First-principles data

formula & space group & functional & remark & result \\
\hline
BeOsGe & I4mm, no. 107 & LDA & doubtful & hole effective mass (harmonic mean over directions) 0.179 m_e \\
Sr$_{6}$CuN & C2/m, no. 12 & PBEsol & - & density of electronic states g(E) within roughly 0.2 eV on either side of the Fermi level 0.768 states/eV per atom; G$_{VRH}$ 10.99 GPa; E$_{VRH}$ 27.70 GPa; VRH Poisson's ratio 0.260; v$_{L}$ (polycrystal) 3.178 km s⁻¹; transverse sound velocity v$_{t}$ of the polycrystalline aggregate 1.811 km s⁻¹ \\
Zn3MoN4 & I-42m & HSE06 & - & mass per unit volume 5.948 g cm⁻³; average nearest-neighbor distance 1.923 angstrom; lattice parameter a 4.620 angstrom; c-axis length 9.108 angstrom; average distance from the Mo site to its 4 nearest neighbors 1.852 angstrom \\
MgTaIr$_{2}$ & Fm$\bar{3}$m, no. 225 & LAK & - & density of electronic states g(E) within roughly 0.2 eV on either side of the Fermi level 0.901 states/eV per atom; average electron speed at the Fermi level 3.272 10⁵ m/s \\